Calculated properties

formula & symmetry & functional & result \\
\hline
C$_2$H$_9$N$_4$O$_4$P & Cc, no. 9 & r2SCAN+rVV10 & average QTAIM atomic volume of C 4.1 Å^3; average QTAIM atomic volume of H 3.2 Å^3; average QTAIM atomic volume of P 3.8 Å^3; average QTAIM atomic volume of O 17.6 Å^3; average QTAIM atomic volume of N 15.4 Å^3 \\
ScIr$_2$SiB & I4mm, no. 107 & r²SCAN & average QTAIM atomic volume of Sc 10.3 Å^3; average QTAIM atomic volume of Ir 19.6 Å^3; average QTAIM atomic volume of Si 10.5 Å^3; average QTAIM atomic volume of B 9.0 Å^3 \\
Mg$_3$Au intermetallic & P-3c1, no. 165 & r²SCAN & average QTAIM atomic volume of Mg 7.8 Å^3; average QTAIM atomic volume of Au 56.1 Å^3 \\
Ca2CeS4 & Pbam & r²SCAN & average QTAIM atomic volume of Ca 13.9 Å^3; average QTAIM atomic volume of Ce 18.2 Å^3; average QTAIM atomic volume of S 31.5 Å^3 \\
Pd$_2$AuSn$_2$ intermetallic & P3m1, no. 156 & r²SCAN & average QTAIM atomic volume of Pd 17.6 Å^3; average QTAIM atomic volume of Au 23.0 Å^3; average QTAIM atomic volume of Sn 19.7 Å^3 \\
Mg5Ni6In & Cmmm & r²SCAN & average QTAIM atomic volume of Mg 5.4 Å^3; average QTAIM atomic volume of Ni 20.4 Å^3; average QTAIM atomic volume of In 18.1 Å^3 \\
FeCoPd$_4$ intermetallic & C2/m, no. 12 & r²SCAN & average QTAIM atomic volume of Fe 10.7 Å^3; average QTAIM atomic volume of Co 11.2 Å^3; average QTAIM atomic volume of Pd 15.5 Å^3 \\
thallium calcium bromide Tl$_2$CaBr$_8$ & C2/m, no. 12 & r2SCAN+rVV10 & average QTAIM atomic volume of Tl 24.0 Å^3; average QTAIM atomic volume of Ca 13.9 Å^3; average QTAIM atomic volume of Br 39.4 Å^3 \\
Nb12VSn3 & Pmmm & r²SCAN & average QTAIM atomic volume of Nb 17.6 Å^3; average QTAIM atomic volume of V 14.0 Å^3; average QTAIM atomic volume of Sn 22.4 Å^3 \\
La$_2$PdAu$_3$ intermetallic & Pmm2, no. 25 & r²SCAN & average QTAIM atomic volume of La 21.7 Å^3; average QTAIM atomic volume of Pd 22.9 Å^3; average QTAIM atomic volume of Au 26.0 Å^3 \\
CsPt(SO$_4$)$_2$ & P-1, no. 2 & r²SCAN & average QTAIM atomic volume of Cs 34.7 Å^3; average QTAIM atomic volume of Pt 21.1 Å^3; average QTAIM atomic volume of S 3.7 Å^3; average QTAIM atomic volume of O 16.0 Å^3 \\
IrGaSn intermetallic & I4/mmm, no. 139 & r²SCAN & average QTAIM atomic volume of Ir 22.9 Å^3; average QTAIM atomic volume of Ga 16.2 Å^3; average QTAIM atomic volume of Sn 19.1 Å^3 \\
strontium tin silicide Sr$_2$SnSi$_2$ & Cmmm, no. 65 & r²SCAN & average QTAIM atomic volume of Sr 20.1 Å^3; average QTAIM atomic volume of Sn 40.6 Å^3; average QTAIM atomic volume of Si 27.1 Å^3 \\
As2Se5 & Fdd2 & r2SCAN+rVV10 & average QTAIM atomic volume of As 24.7 Å^3; average QTAIM atomic volume of Se 33.0 Å^3 \\
BaSrH$_2$Se & Cmcm, no. 63 & r²SCAN & average QTAIM atomic volume of Ba 28.7 Å^3; average QTAIM atomic volume of Sr 19.3 Å^3; average QTAIM atomic volume of H 14.8 Å^3; average QTAIM atomic volume of Se 41.5 Å^3 \\
yttrium indium silicide Y$_2$InSi$_2$ & P4/mbm, no. 127 & r²SCAN & average QTAIM atomic volume of Y 16.3 Å^3; average QTAIM atomic volume of In 26.7 Å^3; average QTAIM atomic volume of Si 24.8 Å^3 \\
CaSbTe$_2$ & P4/mmm, no. 123 & r2SCAN+rVV10 & average QTAIM atomic volume of Ca 14.8 Å^3; average QTAIM atomic volume of Sb 29.4 Å^3; average QTAIM atomic volume of Te 41.2 Å^3 \\
potassium thallium niobium bromide K$_2$TlNbBr$_8$ & P-1, no. 2 & r2SCAN+rVV10 & average QTAIM atomic volume of K 21.6 Å^3; average QTAIM atomic volume of Tl 32.5 Å^3; average QTAIM atomic volume of Nb 12.2 Å^3; average QTAIM atomic volume of Br 38.3 Å^3 \\
FeZnSb6 & C2/m & r2SCAN+rVV10 & average QTAIM atomic volume of Fe 13.6 Å^3; average QTAIM atomic volume of Zn 15.8 Å^3; average QTAIM atomic volume of Sb 28.9 Å^3 \\
sodium cerium scandium sulfide Na$_3$Ce$_2$ScS$_6$ & C2/m, no. 12 & r²SCAN & average QTAIM atomic volume of Na 9.6 Å^3; average QTAIM atomic volume of Ce 20.1 Å^3; average QTAIM atomic volume of Sc 10.6 Å^3; average QTAIM atomic volume of S 33.5 Å^3 \\
MoCr$_2$Ga intermetallic & P4$_2$/mmc, no. 131 & r²SCAN & average QTAIM atomic volume of Mo 16.2 Å^3; average QTAIM atomic volume of Cr 12.4 Å^3; average QTAIM atomic volume of Ga 15.0 Å^3 \\
TmCr4Al8 & I4/mmm & r²SCAN & average QTAIM atomic volume of Tm 16.4 Å^3; average QTAIM atomic volume of Cr 16.8 Å^3; average QTAIM atomic volume of Al 15.6 Å^3 \\
Sr$_3$Pd$_4$Sn$_7$ intermetallic & C2/m, no. 12 & r²SCAN & average QTAIM atomic volume of Sr 19.0 Å^3; average QTAIM atomic volume of Pd 24.2 Å^3; average QTAIM atomic volume of Sn 26.1 Å^3 \\
cobalt germanide Co$_3$Ge & P6$_3$/mmc, no. 194 & r²SCAN & average QTAIM atomic volume of Co 10.7 Å^3; average QTAIM atomic volume of Ge 13.0 Å^3 \\
sodium barium bismuth oxide NaBa$_4$Bi$_3$O & I4/mcm, no. 140 & r2SCAN+rVV10 & average QTAIM atomic volume of Na 12.3 Å^3; average QTAIM atomic volume of Ba 30.3 Å^3; average QTAIM atomic volume of Bi 57.3 Å^3; average QTAIM atomic volume of O 19.2 Å^3 \\
Ba$_8$Al$_3$ intermetallic & P-1, no. 2 & r²SCAN & average QTAIM atomic volume of Ba 38.1 Å^3; average QTAIM atomic volume of Al 61.8 Å^3 \\
Sr$_2$PdSn$_6$ intermetallic & P-3m1, no. 164 & r²SCAN & average QTAIM atomic volume of Sr 20.3 Å^3; average QTAIM atomic volume of Pd 22.7 Å^3; average QTAIM atomic volume of Sn 29.9 Å^3 \\
Ni$_5$Pt$_2$Ga$_2$ intermetallic & C2/m, no. 12 & r²SCAN & average QTAIM atomic volume of Ni 10.8 Å^3; average QTAIM atomic volume of Pt 17.4 Å^3; average QTAIM atomic volume of Ga 10.9 Å^3 \\
Ta$_4$FeAl intermetallic & P4/mcc, no. 124 & r²SCAN & average QTAIM atomic volume of Ta 17.4 Å^3; average QTAIM atomic volume of Fe 14.6 Å^3; average QTAIM atomic volume of Al 13.9 Å^3 \\
potassium thallium chromium iodide K$_2$TlCrI$_6$ & R-3, no. 148 & r2SCAN+U+rVV10 & average QTAIM atomic volume of K 24.5 Å^3; average QTAIM atomic volume of Tl 31.8 Å^3; average QTAIM atomic volume of Cr 11.9 Å^3; average QTAIM atomic volume of I 51.3 Å^3 \\
rubidium thallium calcium chloride RbTlCaCl$_4$ & I4mm, no. 107 & r2SCAN+rVV10 & average QTAIM atomic volume of Rb 29.4 Å^3; average QTAIM atomic volume of Tl 35.3 Å^3; average QTAIM atomic volume of Ca 12.2 Å^3; average QTAIM atomic volume of Cl 34.9 Å^3 \\
Ta$_2$NbMo$_2$ intermetallic & C2/m, no. 12 & r²SCAN & average QTAIM atomic volume of Ta 16.7 Å^3; average QTAIM atomic volume of Nb 15.5 Å^3; average QTAIM atomic volume of Mo 18.0 Å^3 \\